Simulation summary

monoclinic KHF$_{2}$ (C2) by r²SCAN -> total magnetic moment per atom 0.00 μB per atom
half-Heusler MnNiSb (F-43m) by r²SCAN -> total magnetic moment per atom 1.35 μB per atom; vs lab value: saturation moment per atom = 1.31 μB (cubic)
monoclinic Mg$_{5}$Be$_{3}$B$_{12}$ (P2/m) by PBE -> total magnetic moment per atom 0.00 μB per atom
monoclinic BaSb$_{3}$ (C2/m) by r²SCAN -> total magnetic moment per atom 0.00 μB per atom
monoclinic SiI$_{2}$F$_{2}$ (P2$_{1}$/m) by r2SCAN+D4 -> total magnetic moment per atom 0.00 μB per atom
Hg3O2(SO4) (P-1) by r2SCAN+rVV10 -> total magnetic moment per atom 0.00 μB per atom
tetragonal Ni$_{4}$Be$_{2}$GaSi (P4/mmm) by r²SCAN -> total magnetic moment per atom 0.00 μB per atom
tetragonal TiTa$_{2}$Os$_{4}$IrB$_{2}$ (P4/mbm) by PBE -> total magnetic moment per atom 0.00 μB per atom
orthorhombic Cs$_{2}$RuH$_{6}$Te (Imm2) by r²SCAN -> total magnetic moment per atom 0.00 μB per atom
rhombohedral La$_{2}$MgNiO$_{6}$ (R$\bar{3}$) by PBE+U -> total magnetic moment per atom 0.00 μB per atom
Li2PtGa (F-43m) by PBE -> total magnetic moment per atom 0.00 μB per atom
orthorhombic Pd$_{2}$Si (Pnma) by r²SCAN -> total magnetic moment per atom 0.00 μB per atom